DFT results

compound; symmetry; system; method; remark; r_min(Rh–O), charge state q = +2 [Å]; Rh displacement from the ideal lattice site, charge state +2 [Å]; r_min(Rh–O), charge state q = +1 [Å]; Rh displacement from the ideal lattice site, charge state +1 [Å]; r_min(Rh–O), charge state q = 0 [Å]; Rh displacement from the ideal lattice site, charge state 0 [Å]
rhombohedral lanthanum aluminium oxide; -; Rh incorporated on the Al sublattice; DD-RSH-CAM; -; 1.86; 0.00; 1.93; 0.00; 1.99; 0.00
ferroelectric LiNbO3; R3c; Rh on Li's site; HSE; this charge state isn't settled; 2.01; 0.26; 2.05; 0.27; 2.26; 0.23